In experiments on In0.8Ga0.2P (alloy, F-43m), the band gap is 1.54 eV (single crystal, 300 K, direct, absorption). Calculations on ordered In$_{0.8}$Ga$_{0.2}$P (#82) with GW (G₀W₀@PBEsol) yield a theoretical min. direct gap of 1.393 eV.

With HISS+SOC, we obtain for the (11$\bar{2}$0) surface plane of Cd$_3$S$_2$Te (#156) (6.4 Å film) a theoretical min. direct gap of 2.619 eV.

Calculations on ZrPbO$_3$ (#14) with MS-PBEl yield a theoretical min. direct gap of 3.231 eV.

With HSE, we obtain for a thin (100)-oriented layer of TiZnBaSe$_4$ (about 12 Å thick (on the ordered crystal's own axes), with Te for the outermost Se) a theoretical min. direct gap of 2.357 eV.